DFT results

We ran r²SCAN+rVV10//rev-vdW-DF2 on the reaction MoCp(CO)2(NO)* → MoCp(CO)(NO)* + CO* on Mo(110) precovered with 11.4 O per nm² (1.75 nm² surface supercell) (remark: the same calculation in rev-vdW-DF2 missed its lab check on clean surfaces' barriers; the layer rearranges into a higher form than its reference, and a lower one may exist; the layer has a lower arrangement that the search missed; the barrier may be too high, as the path starts above the reactants' lowest state) and found that its activation barrier from the adsorbed reactant is 1.12 eV and its reverse activation barrier from the separately adsorbed products is 2.03 eV. We ran r²SCAN+rVV10//rev-vdW-DF2 on SiHOC(CF3)(CHC(CF3)(O))(a) → SiOC(CF3)(CHC(CF3)(O))(a) + H(a) on ruthenium(0001) (remark: the same calculation in rev-vdW-DF2 missed its lab check) and found that its activation barrier from the adsorbed reactant is 0.04 eV.